Computed values

Task: estimate the PBE result for L21 VCo2Si.
Answer: net magnetic moment μ 0.74 μ_B/atom

Q: What does rev-vdW-DF2 give for MnTiO2Br2 (No. 25) (under uniaxial strain of -1% in the [100] direction)?
A: The net magnetic moment μ is 0.83 μ_B/atom.

Task: estimate the PBE result for ZrCr6Ga2Al4 (No. 71).
Answer: net magnetic moment μ 0.00 μ_B/atom

Q: What does PBE+D3(BJ) give for NiPS3 (No. 12) (biaxial ε_∥ = -0.5%, (001) plane)?
A: The net magnetic moment μ is 0.00 μ_B/atom.

Task: estimate the PBEsol result for a freestanding sheet of VTe2.
Answer: net magnetic moment μ 0.33 μ_B/atom

Task: estimate the r2SCAN result for TiIn (No. 221) (remark: doubtful).
Answer: net magnetic moment μ 0.49 μ_B/atom

Task: estimate the PBEsol result for VWCrN3 (P3m1) (on the lattice of TaWCrN3).
Answer: net magnetic moment μ 0.18 μ_B/atom

Task: estimate the PBEsol result for Fe3In2 (R-3m) (-0.5% biaxial strain in the (0001) plane).
Answer: net magnetic moment μ 1.16 μ_B/atom

Task: estimate the WC result for a freestanding sheet of SnVS2Se2 (using the SnHfS2Se2 cell parameters).
Answer: net magnetic moment μ 0.10 μ_B/atom

Q: What does PBEsol give for Y2Fe2AlSb (No. 38)?
A: The net magnetic moment μ is 0.41 μ_B/atom.

Q: What does PBEsol give for AgCuCoSn (No. 216)?
A: The net magnetic moment μ is 0.16 μ_B/atom.

Task: estimate the PBE result for TiOHCl (Pmm2) (-1.6% biaxial strain in the (001) plane).
Answer: net magnetic moment μ 0.24 μ_B/atom